Simulation summary

compound	space group	system	method	remark	result
Zr	P63/mmc	H migration by the interstitial mechanism, no tunneling, in the slowest direction, nearly isotropic	r²SCAN+rVV10 + harmonic transition-state theory on rescaled r²SCAN geometries and vibrations	the same calculation in r2SCAN missed its lab check on activation energies	log10 diffusivity (m²/s, T = 100 °C) -12.7; log10 diffusivity (m²/s, T = 400 °C) -9.8; log10 diffusivity (m²/s, T = 800 °C) -8.5; apparent activation energy of the diffusion coefficient at 400 °C 0.48 eV; common logarithm of the diffusion frequency factor D₀ in m²/s at 400 °C -6.3
S on Se's site in free-standing monolayer InSe	-	-	HSE06 hybrid DFT	the defect holds the carrier little better than the perfect sheet does; such values missed their lab check	(2+/+) double donor level above the valence band -0.63 eV; (2+/+) double donor level below the conduction band 2.90 eV; absolute (+2/+1) transition level (vacuum level = 0) -7.07 eV; (+/0) donor level above the valence band -0.24 eV; (+/0) donor level below the conduction band 2.51 eV; absolute (+1/0) transition level (vacuum level = 0) -6.67 eV
excess oxygen atom in a-WSi2	-	mean over cells, most stable site half filled in equilibrium with ideal triplet O2 gas	RPBE on rescaled r²SCAN geometries	not checked against measurements; the glass itself settled at a site, which makes this unsure; a learned potential made the glass	base-10 logarithm of the gas pressure in bar at 25 °C -71.2; base-10 logarithm of the gas pressure in bar at 100 °C -55.0; base-10 logarithm of the gas pressure in bar at 400 °C -26.3
gas-phase dissociation Mo(NtBu)2H⁻ → Mo(NtBu)2 + H⁻	-	-	ωB97M-V//ωB97X-D3(BJ)	not checked against measurements; a ground state's spin is unsure	fragmentation energy at 0 K 3.78 eV
polar Pca2₁ ZrO2 with cation-site Sc and anion-site F fractions of 6.25% and 3.12% respectively	-	zero stress, single Zr30Sc2O62F2 SQS, single domain, axis 1 ∥ long axis, axis 3 ∥ P (fluorite reference)	r2SCAN meta-GGA	not checked against measurements	elastic tensor component C11 349 GPa; elastic tensor component C22 379 GPa; elastic tensor component C33 376 GPa; elastic tensor component C23 125 GPa; elastic tensor component C13 99 GPa; elastic tensor component C12 133 GPa
B3 aluminum arsenide	-	O_As, lowest-energy configuration for each charge state	HSE06 hybrid DFT	not checked against measurements	CTL (+1/0) referenced to the valence band edge, cell volume changed hydrostatically by +1.5% 1.432 eV
amorphous In-Zn oxide (In:Zn = 1:1)	-	Zn atom (bonded to 4 O; 3.41 Å from the defect) at an O vacancy holding one H (charge +1; as H on metal; the missing O was bonded to 2 In and 1 Zn; nearest metals Zn at 1.9 Å, In at 1.9 Å, In at 2.1 Å, Zn at 3.4 Å and Zn at 3.5 Å)	r2SCAN meta-GGA	not checked against measurements; a learned potential made the glass; without the cell's charged background, about 0.2 eV higher per unit of positive charge; with the core hole its sign may differ	initial-state contribution to the Zn 1s binding energy shift from the average over Zn atoms in the defect-free film 0.13 eV; defect-induced initial-state shift in the Zn 1s binding energy of the same atom 0.07 eV
gas-phase dissociative electron attachment e⁻ + HfCl3(OMe) → HfCl3 + OCH3⁻	-	-	PBE0-D3(BJ)//ωB97X-D3(BJ)	not checked against measurements	minimum energy thermochemically required for the reaction at 0 K 3.80 eV